Calculated properties

At the r²SCAN+SOC level, the ZrTa₅Ru₆ (001) surface [P2/m, no. 10] (slab thickness = 20.4 Å) shows a N(E) within ~0.2 eV of EF of 0.646 states/eV per atom.

At the PBEsol level, the Hf₂Zr₃C₅ (100) surface [C2/m, no. 12] (slab thickness = 4.7 Å) shows a N(E) within ~0.2 eV of EF of 0.796 states/eV per atom.

At the PBEsol level, the (010) surface of Ag3GaAl2 [Pmmn] (4.4 Å film) shows a N(E) within ~0.2 eV of EF of 0.470 states/eV per atom.

At the r²SCAN level, the ZrIrAs (100) surface [Imm2, no. 44] (slab thickness = 8.3 Å) shows a N(E) within ~0.2 eV of EF of 0.435 states/eV per atom.

At the PBEsol level, V₄Al₅ [I4/mmm, no. 139] shows a N(E) within ~0.2 eV of EF of 0.646 states/eV per atom, a VRH shear modulus G of 64.17 GPa, a VRH-averaged elastic modulus E of 167.3 GPa, an elastic stiffness constant C11 of 245.5 GPa, an elastic stiffness constant C12 of 60.53 GPa and an elastic stiffness constant C13 of 118.5 GPa.

According to HSE06, Sc₂FeC₂ [C2/m, no. 12] has a N(E) within ~0.2 eV of EF of 0.306 states/eV per atom, a degree of spin polarisation around EF of -22.67 % and a largest local magnetic moment (spin contribution) of 2.299 μB.

According to HISS, a (100) surface slab of PtZn₃ (thickness ≈ 8 Å, Co substituted for the outermost Pt) (remark: doubtful) has a N(E) within ~0.2 eV of EF of 0.182 states/eV per atom, a degree of spin polarisation around EF of 3.65 % and a largest local magnetic moment (spin contribution) of 1.978 μB.

According to r²SCAN+D3(BJ)-ATM+SOC, the (10-10) surface of La6RhSn2 [P-62m] (22.0 Å film) has a N(E) within ~0.2 eV of EF of 1.004 states/eV per atom.